Computed values

| Crystal | System | Functional | Remark | Energy relative to AbA BccB stacking [meV per unit cell] | van der Waals gap (distance between facing atomic planes) [angstrom] | Electrostatic potential difference (vacuum above minus vacuum below) [mV] |
|---|---|---|---|---|---|---|
| bilayer of GaSe-type Ga2SSe (S-Ga-Ga-Se from the bottom) on H-MoTe2 with its upper layer shifted 5/6 of the cell's long diagonal from AbA AbbA stacking | sites lettered from the bottom, anions in capitals, strained to a common lattice, AbA BccB is at 1/3 | r2SCAN+rVV10 | not checked against measurements | 49.11 | 3.776 | 249.6 |